Calculated properties

According to GGA-PBEsol, Fe2CoMn (P4/mmm) has a volume of 10.8 A^3/atom. According to GFN1-xTB (tight binding), Li1 Mo3 S6 (P-3m1) (under an applied pressure of 3 GPa) has a volume of 15.5 A^3/atom. At the r²SCAN level, ordered Mg0.25Zn0.75O (Pm) ((010) in-plane biaxial strain of +1.5%, no out-of-plane cell relaxation) shows a direction-averaged hole mass m_h (harmonic mean) of 0.754 m_0, a strain energy of 5.180 meV per atom and a mean in-plane normal stress in the tension-positive convention of 4.672 GPa. According to GGA-PBE, Co2AgAl3 (Cm) (at 1.5 GPa) has a lattice parameter a of 9.174 Å, a cell parameter along the b axis of 2.820 Å, a lattice constant c of 6.537 Å, a D_calc of 6.302 g/cc, an average nearest-neighbour interatomic distance of 2.456 Å and a minimum distance from Ag to its nearest neighbors of 2.518 Å. At the LDA level, Br3 Cl3 K2 Ru1 (R3m) shows a net magnetization of 0.22 μ_B/atom. As measured, In2O3 (Ia-3) has an optical gap of 3.75 eV (undoped). At the PBE0@PBE level, corundum-type In2O3 (R-3c) (+3% uniaxial strain along [0001]) shows a calculated lowest direct bandgap of 3.297 eV. Experiment gives unstrained As (amorphous) a band gap of 1.18 eV (300 K). According to PBE+D4, alpha-As (+2.4% strain applied along the [1-100] axis) has a calculated band-gap energy of 0.00 eV. According to LDA, Hf6FeGa2 (P-62m) (remark: doubtful: it includes the strain energy of another functional's geometry) has a formation enthalpy of -0.39 eV per atom. At the GGA-PBE level, Co1 Ge1 Pt1 Si1 (P2_1) shows a formation enthalpy of -0.29 eV per atom. According to GGA-PBE, C3 Nb2 Zr1 (P-3m1) has a volume of 11.8 A^3/atom. According to GGA-PBEsol, a sheet of SnSc2Te4 has a calculated lowest direct bandgap of 0.905 eV. According to PBE+D3(BJ), ordered GaTe0.25Se0.75 (P3m1) (-0.5% strain applied along the [0001] axis) has a volume of 25.6 A^3/atom.